Within r2SCAN meta-GGA, Ag₆F₄O [Cc] is found to have a mean Bader effective charge QB of Ag of 0.65 e, a mean Bader effective charge QB of O of -0.94 e and a mean Bader effective charge QB of F of -0.73 e.
Within r2SCAN meta-GGA, CSbV₂ [P6₃/mmc] is found to have a mean Bader effective charge QB of V of 1.25 e, a mean Bader effective charge QB of C of -1.85 e and a mean Bader effective charge QB of Sb of -0.66 e.
Within r2SCAN meta-GGA, Mn2C [Pnnm] is found to have a mean Bader effective charge QB of Mn of 0.77 e and a mean Bader effective charge QB of C of -1.55 e.
Br₃NbO [P4̄2₁m] was studied in r²SCAN+rVV10, where its mean Bader effective charge QB of Nb equals 2.42 e, its mean Bader effective charge QB of O equals -1.08 e and its mean Bader effective charge QB of Br equals -0.45 e.
Within r2SCAN meta-GGA, Au₇Ca₂ [Cmcm] is found to have a mean Bader effective charge QB of Ca of 1.47 e and a mean Bader effective charge QB of Au of -0.42 e.
Within r2SCAN meta-GGA, Au₄La₂SbSn [P3̄m1] is found to have a mean Bader effective charge QB of La of 1.69 e, a mean Bader effective charge QB of Au of -0.84 e, a mean Bader effective charge QB of Sn of 0.14 e and a mean Bader effective charge QB of Sb of -0.15 e.
Within r²SCAN+rVV10, C₄H₁₄N₂O₇S₂Zn [P1̄] is found to have a mean Bader effective charge QB of N of -1.13 e, a mean Bader effective charge QB of H of 0.29 e, a mean Bader effective charge QB of Zn of 1.37 e, a mean Bader effective charge QB of C of 0.28 e, a mean Bader effective charge QB of O of -1.36 e and a mean Bader effective charge QB of S of 2.60 e.
AgCl₃Cs [I4/mmm] was studied in r²SCAN+rVV10, where its mean Bader effective charge QB of Cs equals 0.87 e, its mean Bader effective charge QB of Ag equals 0.83 e and its mean Bader effective charge QB of Cl equals -0.57 e.
H₈N₄TeZn [P2₁] was studied in r²SCAN+rVV10, where its mean Bader effective charge QB of Zn equals 0.83 e, its mean Bader effective charge QB of N equals -0.80 e, its mean Bader effective charge QB of H equals 0.40 e and its mean Bader effective charge QB of Te equals -0.87 e.
CuPd₂Pt₉ [P4/mmm] was studied in r2SCAN meta-GGA, where its mean Bader effective charge QB of Pd equals 0.19 e, its mean Bader effective charge QB of Pt equals -0.10 e and its mean Bader effective charge QB of Cu equals 0.50 e.
Within r²SCAN+U, Sr3Co2RuO9 [P1] is found to have a mean Bader effective charge QB of Sr of 1.64 e, a mean Bader effective charge QB of Co of 1.73 e, a mean Bader effective charge QB of Ru of 2.21 e and a mean Bader effective charge QB of O of -1.18 e.
Within r2SCAN meta-GGA, Au₄Ba [I4/mmm] is found to have a mean Bader effective charge QB of Ba of 1.44 e and a mean Bader effective charge QB of Au of -0.36 e.
CoSn4 [I41/acd] was studied in r2SCAN meta-GGA, where its mean Bader effective charge QB of Co equals -0.45 e and its mean Bader effective charge QB of Sn equals 0.11 e.
Within r²SCAN+U, F₄H₂Mn [Fddd] is found to have a mean Bader effective charge QB of Mn of 1.70 e, a mean Bader effective charge QB of H of 0.74 e and a mean Bader effective charge QB of F of -0.80 e.
BaF₇FeMn [C2/c] was studied in r²SCAN+U, where its mean Bader effective charge QB of Ba equals 1.77 e, its mean Bader effective charge QB of Mn equals 1.68 e, its mean Bader effective charge QB of Fe equals 2.11 e and its mean Bader effective charge QB of F equals -0.79 e.
GeIrMg₄ [C2/c] was studied in r2SCAN meta-GGA, where its mean Bader effective charge QB of Mg equals 1.50 e, its mean Bader effective charge QB of Ir equals -3.12 e and its mean Bader effective charge QB of Ge equals -2.88 e.